Calculated properties

Compound; Symmetry; Theory; Magnetisation [T]; Spin polarisation at Fermi level [%]
La4RhAg; C2/c; DFT-r2SCAN; 0.018; -1
Ce5Th3N8; R-3m; DFT-r2SCAN; 0.18; 52